DFT results

| formula | system | theory | remark | result |
|---|---|---|---|---|
| In-Ga-Zn oxide (amorphous, 1:4:1 metal atomic ratio) | Ga atom (bonded to 4 O at 1.83 to 1.89 Å) (the lower in coupling of 2 such), defect-free, quenched sample 4 | DFT-r2SCAN | such values missed their lab check; a learned potential made the glass | ⁷¹Ga quadrupole coupling C_Q (eQV_zz/h) 12.0 MHz; electric-field-gradient (EFG) asymmetry η 0.29 |
| short-circuited Rh(111)/Hf$_{0.5}$Zr$_{0.5}$O$_2$(111)/Rh(111) capacitor with the film in the ferroelectric Pca2_1 phase | 6 cation planes thick, ordered alloy, fcc Rh strained to fit the film, abrupt single-domain model, polarization counted from cubic fluorite, polarized from bottom to top, with one O vacancy just under cation plane 6 from the bottom (by its place in the cubic fluorite), on a site that is fourfold in the bulk, one per 45 Å², neutral cell | PBEsol with a finer k-mesh on r²SCAN+rVV10 geometries | not checked against measurements; includes a slide or shear of the stack | defect formation energy of the vacancy (chemical potential from O$_2$ at 0 K, no correction applied) 5.10 eV |
| Ge(111):H with one H per top Ge | etch step I(g) → I (on its neighbour Ge), with the surface's Ge-Ge (the named bond) parted, which frees GeI3 (the first reaction of I• near the Ge-Ge back bond of (*Ge)GeI3), 1.25 nm² cell | transition-state theory on HSE06-D3(BJ)//r²SCAN+rVV10 | this method missed its lab check on barriers; a barrierless path may exist; a lower path may exist; another bond may react more easily; semilocal DFT tends to lower or remove radicals' barriers; without the halogen atom's spin-orbit coupling | log10 of the rate of passing over the activation barrier in s⁻¹ per available site, gas reactant at 1 Torr, 250 °C 2.1; log10 of the rate of passing over the activation barrier in s⁻¹ per available site, gas reactant at 1 Torr, 600 °C 2.9 |
| α-cristobalite SiO2(101) with 4.9 single silanols per nm² | reaction O-Mg(EtCp)* + O3 → O-Mg(EtCpO3)* (oxidant's insertion; following O-H* + Mg(EtCp)2 → O-Mg(EtCp)* + EtCpH; the grafted Mg is bonded to one O and one OH of the surface), 1.63 nm² cell | r²SCAN+rVV10 | not checked against measurements | reactant adsorption energy (negative if bound) -0.57 eV; product energy referenced to the separated reactants -1.22 eV; best-site reaction energy, separated reactants to product (best of the sites found) -1.31 eV |